Simulation summary

PBE run on Al1 La1 N3 Sc1 (I4mm), on the lattice of YScAlN3 finished: average nearest-neighbor distance ⟨dNN⟩ = 1.965 Å, average La-site bond length (6 nearest neighbors) = 2.384 Å
PBEsol run on GaAlAs2 (Cm) finished: theoretical direct gap Eg,dir = 0.931 eV
PBEsol run on HfTiC (R3m) (remark: doubtful: it includes the strain energy of another functional's geometry) finished: ΔEf = -0.67 eV atom⁻¹
B3PW91 run on Al1 As4 Ga2 In1 (Pm) finished: theoretical direct gap Eg,dir = 1.096 eV
PET-OMAD-S (machine-learned potential) run on In1 Na1 O1 (P4/mmm), -2.4% biaxial strain in the (001) plane finished: volume = 16.0 Å^3/atom
PBEsol run on CdS (cadmium sulfide) (P6₃/mmc), +2% uniaxial strain along [11-20], other dimensions held finished: average nearest-neighbor distance ⟨dNN⟩ = 2.717 Å, minimum first-shell distance around S = 2.717 Å, longest center-to-vertex distance in the S coordination polyhedron = 2.746 Å
vdW-DF-cx run on LaYO₃ (lanthanum yttrium oxide) (P3m1), at 2.5 GPa finished: theoretical electronic band gap = 4.00 eV
PET-OMat-S (machine-learned potential) run on Hg1 Se1 Te7 Zn7 (Pm), +2% uniaxial strain along [001], other dimensions held finished: energy difference ΔE with respect to the unstrained lattice = 3.020 meV atom⁻¹, σ (uniaxial, tension positive) = 1.605 GPa
r2SCAN run on Cu1 In5 Se8 (F-43m) finished: ΔEf = -0.64 eV atom⁻¹
PET-OMAD-S (machine-learned potential) run on Au2 Li4 Pb1 Sn1 (R3m) (remark: without LO-TO splitting) finished: highest Γ-point phonon frequency = 337 cm-1
PBE run on Sr2PbSnO6 (P4/mmm) (remark: doubtful) finished: density of electronic states g(E) within roughly 0.2 eV on either side of the Fermi level = 0.065 states/eV per atom
PBEsol run on O9 Pb3 Sn1 Ti2 (P4mm) finished: harmonic average of the effective mass of holes over crystal directions = 0.575 m₀
LAK run on RuNi3GeSi3 (Pm) (remark: doubtful: it includes the strain energy of another functional's geometry) finished: ΔEf = -0.35 eV atom⁻¹
SevenNet-0 (machine-learned potential) run on Al1 Ga1 P2 (R3m), -3% biaxial strain in the (0001) plane finished: energy difference ΔE with respect to the unstrained lattice = 17.96 meV atom⁻¹, direction-averaged in-plane stress σip (positive for tension) = -4.754 GPa
HSEsol run on CuI, sheet finished: theoretical direct gap Eg,dir = 3.377 eV
PET-MAD-S 1.6 (machine-learned potential) run on ZrO₂ (zirconia) (P4₂/nmc), -3% biaxial strain in the (100) plane finished: energy difference ΔE with respect to the unstrained lattice = 20.53 meV atom⁻¹, direction-averaged in-plane stress σip (positive for tension) = -10.31 GPa